DFT results

At the DFT (r2SCAN) level, Ti$_4$Nb$_3$Ga$_2$ (I4/mmm) shows a formation enthalpy of -0.27 eV atom⁻¹.
At the DFT (r2SCAN) level, Na$_2$AgBi (F-43m) (non-spin-polarized) shows a formation enthalpy of -0.31 eV atom⁻¹.
According to DFT (r2SCAN), CeNi$_5$As$_3$ (Cmcm) has a formation enthalpy of -0.61 eV atom⁻¹.
At the r2SCANh level, delafossite CuGaO$_2$ (R-3m) shows a formation enthalpy of -1.54 eV atom⁻¹.
At the DFT (PBE) level, KAlH4 (I41/a) shows a formation enthalpy of -0.20 eV atom⁻¹. As measured, KAlH4 (Pnma) has a formation enthalpy of -183.7 kJ/mol (single crystal, 298 K).
At the r2SCAN+rVV10 level, ScZrBr4F2 (Cmmm) shows a formation enthalpy of -2.53 eV atom⁻¹.
At the r2SCAN+rVV10 level, EuS$_2$ (I4/mcm) shows a formation enthalpy of -1.67 eV atom⁻¹.
According to DFT (r2SCAN), MoB$_3$ (R-3m) has a formation enthalpy of -0.34 eV atom⁻¹.